Calculated properties

Calculations on Cu3N (space group Pm-3m) (+0.8% biaxial strain in the (110) plane) with MS-B86bl yield a calculated E_g of 0.18 eV. Measurements on unstrained Cu3N (anti-ReO3, Pm-3m) find an optical gap of 1.92 eV (UV-vis absorption).
With GW (G0W0@r2SCAN), we obtain for rhombohedral GaCdAsSe (space group R3m, no. 160) a calculated E_g of 1.14 eV.
Calculations on orthorhombic Ni5Ag (space group Pmmm, no. 47) (on the lattice of AgCu5) with HSE06 yield a calculated E_g of 0.00 eV.
With PBEsol+DMFT, we obtain for orthorhombic CuNi2Y2 (space group Immm, no. 71) a calculated E_g of 0.00 eV.
Calculations on MnRh (space group Pm-3m) (+0.8% biaxial strain in the (110) plane) with r2SCAN+rVV10 yield a calculated E_g of 0.00 eV.
With HSE06, we obtain for LaAuO (space group P4/nmm) a calculated E_g of 0.39 eV.
With r2SCAN, we obtain for AlBAs2 (space group R3m) (at 5 GPa) a calculated E_g of 0.78 eV.
With TPSS, we obtain for VSn2Se4Te2 (space group C2/m) (on the lattice of VPt2Se4Te2) a calculated E_g of 0.00 eV.